Computed values

crystal & space group & case & functional & remark & P$_{min}$ (q = +1, E$_F$ at VBM), lowest principal value of the elastic dipole tensor P$_{ij}$ (P > 0 for expansion) [eV] & middle eigenvalue of the elastic dipole tensor, charge state +1, E$_F$ at the valence band maximum (positive for lattice expansion) [eV] & largest eigenvalue of the defect force-dipole tensor at charge +1, with the Fermi level at the valence band edge (positive when the defect expands the lattice) [eV] \\
\hline
HfO2 & Pca21 & interstitial H, in its lowest form at each charge & DFT (r2SCAN) & not checked against measurements & -1.8 & 3.5 & 5.1 \\